First-principles data

With PBE0-D3(BJ), we obtain for gaseous Ba(hfac)2 (hfac: hexafluoroacetylacetonato) a permanent dipole moment of 0.04 D, a highest occupied molecular orbital eigenvalue, ε_HOMO of -7.78 eV, a calculated ΔE_HOMO-LUMO of 5.00 eV, a ZPE of 347.6 kJ/mol, a S°(298 K) of 757 J/(mol K) and a harmonic wavenumber of the most intense infrared absorption of 1708 cm^-1.